Formula & Symmetry & measured & Method & Remark & Magnetic moment per atom [μB/atom] \\
\hline
C40 niobium disilicide & P6$_{2}$22, no. 180 & - & revTPSS & - & 0.00 \\
uranium disilicide & I4$_{1}$/amd, no. 141 & - & vdW-DF-cx & in its own antiferromagnetic order & 0.00 \\
hexagonal Mn$_{5}$Si$_{3}$ & - & - & r²SCAN & - & 1.75 \\
manganese selenophosphate & R-3, no. 148 & - & PBE+U & in its own antiferromagnetic order & 0.00 \\
rutile manganous fluoride & P4$_{2}$/mnm, no. 136 & - & LDA & in its own antiferromagnetic order & 0.00 \\
spinel ferrous chromite & - & saturation moment per atom = 0.11 μB (spinel) & BLYP & - & 0.29 \\
AlCe$_{3}$ & P6$_{3}$/mmc, no. 194 & - & GGA-PBEsol & - & 0.00 \\
nickelous sulfate & Cmcm, no. 63 & - & r2SCANh & in its own antiferromagnetic order & 0.00 \\